DFT results

Calculations on D022 vanadium trialuminide (+4.5% uniaxial strain parallel to [110]) with PET-OMAD-S (machine-learned potential) yield an atomic volume of 14.9 Å^3/atom.